Simulation summary

Nb6AlIr (Pm-3) | PET-OMat-S (machine-learned potential) | compression modulus 177 GPa
vacancy-ordered double perovskite cesium hexachlorotungstate(IV) | DFT (PBEsol) (remark: doubtful) | average DOS within approximately ±0.4 eV of the Fermi level 0.790 states/eV per atom
In4Se3S (C2/m, no. 12) | MACE-MPA-0+D3(BJ) (machine-learned potential) | min. optical phonon freq. at Γ (imag. as negative) 17.61 cm-1
ZrSnS2Se2 (Pm, no. 6), atomically thin sheet, 1 monolayer | r2SCAN+D3(BJ) | mean NN distance 2.599 Å | thickness between the outermost atoms 3.207 Å | lattice parameter along the a axis 3.732 Å | b lattice parameter 6.534 Å